DFT results

According to transition-state theory on rev-vdW-DF2//r²SCAN+rVV10 (no better than guessing on published processes), the initial uptake of MoOF4 with no inhibitor on clean C54 TiSi2(001) versus amorphous SiO2 with 4.1 OH groups per nm² (at 10 Pa precursor) (remark: this method missed its lab check on sticking probabilities; first steps on ideal surfaces, not a film's selectivity; one patch of a glass that a learned potential made; the slab has a lower form; this approach missed its lab check on selectivity; uptake on TiSi2(001) may be too high) has a log10(rate on TiSi2(001) / rate on SiO2) at 250 °C of 0.7, a log10(rate on TiSi2(001) / rate on SiO2) at 400 °C of 1.5 and a log10(rate on TiSi2(001) / rate on SiO2) at 550 °C of 2.1.